First-principles data

When Co at the (112̄3)[11̄00] symmetric tilt grain boundary in hcp Ru (solute in place of Ru, solute density per area 3.63 nm⁻²) is calculated with GGA-PBEsol (remark: the solute changed the boundary's structure; the functionals differ on the solute's moment), the Co dopant magnetic moment is 0.96 Bohr magnetons.